Computed values

With transition-state theory on rev-vdW-DF2//r2SCAN+rVV10, we obtain for the reaction O-H* + Ru(EtCp)2 → O-Ru(EtCp)* + EtCpH (Ru(EtCp)2 = bis(ethylcyclopentadienyl)ruthenium) at a full inhibitor layer of butylphosphonic acid (bound by BuPO3H2 + OH* → PC4H10O3* + H2O; 5.4 per nm²) on amorphous Al2O3 with 7.2 OH per nm² (1.11 nm² cell, gas at 10 Pa) (remark: not checked against measurements; from a constrained structure, not a true saddle; one patch of a glass that a learned potential made; the reference layer relaxed to a lower form; the slab has a lower form; with estimated vibrations) a log10 of the forward rate constant from the adsorbed state (s⁻¹) at 250 °C of -110.5. With ωB97M-V//ωB97X-D3(BJ), we obtain for the gas-phase dissociation PFCl⁻ → PCl + F⁻ (remark: not checked against measurements) a dissociation energy D_0 of 2.81 eV.